{"compound": "SrNi₄O₈", "space_group": "#166", "method": "r2SCAN+U+rVV10", "calculated Eg^dir [eV]": 0.49, "bandgap calculated with spin–orbit coupling (SOC) [eV]": 0.49}
{"compound": "K₃GeO₃(NH₂)", "space_group": "#2", "method": "HSE06", "calculated Eg^dir [eV]": 5.06}
{"compound": "In₂MoO₆", "space_group": "#136", "method": "HSE06", "calculated Eg^dir [eV]": 2.40, "bandgap calculated with spin–orbit coupling (SOC) [eV]": 2.40, "theoretical density [g/cc]": 6.37}
{"compound": "alpha-calcium nitride", "method": "HSE06", "calculated Eg^dir [eV]": 2.12, "lab value": "band gap = 1.55 eV (α, anti-bixbyite)"}
{"compound": "NASICON sodium titanium phosphate", "system": "treated as non-magnetic", "method": "HSE06", "calculated Eg^dir [eV]": 4.38, "theoretical density [g/cc]": 2.94}
{"compound": "OsAsSe", "space_group": "#14", "method": "HSE06", "calculated Eg^dir [eV]": 1.90, "bandgap calculated with spin–orbit coupling (SOC) [eV]": 1.54}
{"compound": "ordered RuSe₀.₅S₁.₅", "space_group": "#4", "method": "HSE06", "calculated Eg^dir [eV]": 1.76, "bandgap calculated with spin–orbit coupling (SOC) [eV]": 1.45}
{"compound": "LiNO2·H2O", "space_group": "P21/c", "method": "r2SCAN+D4", "calculated Eg^dir [eV]": 3.25}